| Compound | Symmetry | Functional | Result | lab value |
|---|---|---|---|---|
| LiSrNpO5 | C2/c | r²SCAN | theoretical minimum direct energy gap 1.26 eV; theoretical band gap with SOC 0.99 eV | - |
| monoclinic C4H4N8 | P21/c, monoclinic | HSE06 | theoretical minimum direct energy gap 3.46 eV; theoretical band gap with SOC 3.40 eV | - |
| monoclinic O6Sr2TaTl | P21/c, monoclinic | HSE06 | theoretical minimum direct energy gap 4.14 eV; theoretical band gap with SOC 3.71 eV; theoretical direct band gap with SOC 4.14 eV | - |
| orthorhombic BT4 | Pmmn, orthorhombic | GW (G₀W₀@r²SCAN) | theoretical minimum direct energy gap 4.90 eV; quasiparticle weight at the valence band maximum 0.73; quasiparticle renormalization factor Z at the CBM 0.74; theoretical band gap with SOC 4.67 eV; theoretical direct band gap with SOC 4.90 eV | band gap 3.7 eV |
| orthorhombic AgAuK2O4 | Amm2, orthorhombic | r²SCAN | theoretical minimum direct energy gap 1.48 eV; theoretical band gap with SOC 0.98 eV | - |
| cubic struvite analogue CsMgAsO4·6H2O | - | HSE06 | theoretical minimum direct energy gap 6.20 eV; theoretical band gap with SOC 6.16 eV | - |
| MgRuTaO6 | P42nm | r²SCAN | theoretical minimum direct energy gap 1.15 eV; theoretical band gap with SOC 1.10 eV | - |
| triclinic Ce2Ge3O9 | P-1, triclinic | HSE06 | theoretical minimum direct energy gap 2.89 eV | - |
| hexagonal GaGeK | P-6m2, hexagonal | HSE06 | theoretical minimum direct energy gap 0.96 eV; theoretical band gap with SOC 0.39 eV | - |
| monoclinic As2AuCs4Cu | C2/m, monoclinic | HSE06 | theoretical minimum direct energy gap 1.64 eV; theoretical band gap with SOC 1.47 eV; theoretical direct band gap with SOC 1.60 eV | - |
| TlAlF4 | I4/mcm | r²SCAN | theoretical minimum direct energy gap 4.71 eV; theoretical band gap with SOC 4.45 eV | - |
| hexagonal N3OsSr3 | P63/m, hexagonal | HSE06 | theoretical minimum direct energy gap 0.34 eV | - |
| rhombohedral CrS6Ti3 | R-3, rhombohedral | HSE06 | theoretical minimum direct energy gap 0.39 eV | - |
| monoclinic CeO9Pu2Rb3 | Cm, monoclinic | r²SCAN+U | theoretical minimum direct energy gap 1.37 eV; theoretical band gap with SOC 1.16 eV | - |
| pyrochlore bismuth platinate | - | GW (G₀W₀@r²SCAN) | theoretical minimum direct energy gap 2.11 eV; quasiparticle weight at the valence band maximum 0.75; quasiparticle renormalization factor Z at the CBM 0.76; theoretical band gap with SOC 1.69 eV; theoretical direct band gap with SOC 1.81 eV | - |
| triclinic NiO9P3 | P-1, triclinic | HSE06 | theoretical minimum direct energy gap 1.44 eV | - |
| monoclinic Bi2F4O | C2/c, monoclinic | HSE06 | theoretical minimum direct energy gap 5.81 eV; theoretical band gap with SOC 4.96 eV; theoretical direct band gap with SOC 5.01 eV | - |
| monoclinic I2Te2U | C2/m, monoclinic | HSE06 | theoretical minimum direct energy gap 1.54 eV | - |
| rhombohedral Br6CePb | R-3, rhombohedral | HSE06 | theoretical minimum direct energy gap 2.10 eV; theoretical band gap with SOC 1.79 eV; theoretical direct band gap with SOC 1.92 eV | - |
| NaVF3 | Pnma | HSE06 | theoretical minimum direct energy gap 3.62 eV | - |
| monoclinic CuLa3Se6 | P21/m, monoclinic | HSE06 | theoretical minimum direct energy gap 1.78 eV; theoretical band gap with SOC 1.74 eV | - |
| Y2FeO5 | Pnma | HSE06 | theoretical minimum direct energy gap 0.81 eV | - |
| monoclinic CdCuGe2O6 | C2/c, monoclinic | r²SCAN+U | theoretical minimum direct energy gap 2.11 eV | - |
| NH4ScF4 | Pnma | HSE06 | theoretical minimum direct energy gap 8.79 eV; theoretical band gap with SOC 8.79 eV | - |
| CdIn2I2Br2 | C2/m | r²SCAN+rVV10 | theoretical minimum direct energy gap 2.00 eV; theoretical band gap with SOC 1.85 eV | - |
| rhombohedral Li2O6PuSc | R3, rhombohedral | HSE06 | theoretical minimum direct energy gap 3.10 eV | - |
| rhombohedral F8K3Na3Zn | R-3m, rhombohedral | HSE06 | theoretical minimum direct energy gap 7.18 eV; theoretical band gap with SOC 7.15 eV | - |
| monoclinic Br5PuSc | P21/m, monoclinic | HSE06 | theoretical minimum direct energy gap 0.41 eV | - |
| tetragonal Cs2PdSe8 | I41/acd, tetragonal | r²SCAN+rVV10 | theoretical minimum direct energy gap 1.37 eV | - |
| hexagonal Cl3CoFr | P63/mmc, hexagonal | HSE06 | theoretical minimum direct energy gap 4.40 eV; theoretical band gap with SOC 4.34 eV | - |
| FrCmTe2 | P63/mmc | r²SCAN+rVV10 | theoretical minimum direct energy gap 1.68 eV; theoretical band gap with SOC 1.42 eV | - |
| CsBeUN3 | P21/m | HSE06 | theoretical minimum direct energy gap 2.78 eV; theoretical band gap with SOC 2.47 eV; theoretical direct band gap with SOC 2.56 eV | - |